## InGa2P3 [C2/m], (100) surface, 6.0 Å film
DFT (r2SCAN) results
surface energy: 0.8 J/m2

## Lu-Pd compound Lu3Pd4 [R-3], V_Lu^{×} defect, 28 atoms per supercell
hybrid DFT (HSE06) results
density of states within about 0.4 eV of the Fermi level: 0.357 states/eV per atom

## PtNiO2, (11-20) film, about 7 Å thick (on the ordered crystal's own axes)
hybrid DFT (HSE06) results
remark: not the ground state
net moment: 0.2 μB/atom

## Sc-Hf-Co compound ScHfCo2 [P4/mmm]
PET-OMat-S (machine-learned potential) results
energy of formation: -0.4 eV/atom

## zirconium titanium germanide ZrTiGe [Ima2]
DFT (r2SCAN) results
density of states within about 0.4 eV of the Fermi level: 0.596 states/eV per atom
energy of mixing from Zr2Ge and Ti2Ge in the I4/mcm structure: 43.80 meV/atom

## zirconium titanium tantalum nitride ZrTi2TaN4 [P2/m]
r2SCAN-L results
density of states within about 0.4 eV of the Fermi level: 0.431 states/eV per atom

## lanthanum palladium silver phosphide La2Pd3AgP4 [C222], Pt_Pd defect (4-fold site), 1 of 9 replaced
r2SCAN+SOC results
density of states within about 0.4 eV of the Fermi level: 0.326 states/eV per atom

## anticotunnite magnesium silicide, Ca_Mg defect (13-fold site), 1 of 32 replaced
vdW-DF2 results
remark: doubtful: it includes the strain energy of another functional's geometry
substitution energy: -1.1 eV